First-principles data

* In2Te (No. 63), -2% biaxial strain in the (100) plane: PBEsol DOS within ~0.2 eV of E_F 0.367 states/eV per atom, E_strained − E_unstrained 4.006 meV atom⁻¹, ⟨σ_∥⟩ (tension positive) -1.057 GPa
* Sc2CH2 (No. 164), -0.5% biaxial strain in the (0001) plane: r²SCAN DOS within ~0.2 eV of E_F 0.110 states/eV per atom, E_strained − E_unstrained 0.491 meV atom⁻¹, ⟨σ_∥⟩ (tension positive) -1.497 GPa